{"formula": "Zr₂PdAuCu₂In₂", "sg": "P4̄m2, tetragonal", "case": "on the lattice of Zr2PdNiCu2In2", "xc": "DFT (r2SCAN)", "electron-phonon resistivity at 300 K [μΩ·cm]": 17.5}
{"formula": "Ti₂NbW₃N₆", "sg": "R3, rhombohedral", "xc": "DFT-PBEsol", "electron-phonon resistivity at 300 K [μΩ·cm]": 18.7}
{"formula": "trigonal BaSi2", "sg": "P-3m1", "case": "+1.8% shear strain between [0001] and [1-100]", "xc": "DFT-PBEsol", "electron-phonon resistivity at 300 K [μΩ·cm]": 26.9}
{"formula": "BaIrNiAg", "sg": "R3m, rhombohedral", "xc": "DFT-PBEsol", "electron-phonon resistivity at 300 K [μΩ·cm]": 20.5}
{"formula": "ScTi₂B₆", "sg": "P6/mmm, hexagonal", "case": "on the lattice of ScV2B6", "xc": "DFT (r2SCAN)", "electron-phonon resistivity at 300 K [μΩ·cm]": 5.0}
{"formula": "RhCu", "sg": "P4mm, tetragonal", "xc": "DFT-PBEsol", "electron-phonon resistivity at 300 K [μΩ·cm]": 15.7}
{"formula": "Ti₄AlGeN₂", "sg": "P6̄m2, hexagonal", "xc": "DFT-PBEsol", "electron-phonon resistivity at 300 K [μΩ·cm]": 19.6}
{"formula": "Rh2Pt", "sg": "Immm", "xc": "DFT (r2SCAN)", "electron-phonon resistivity at 300 K [μΩ·cm]": 6.8}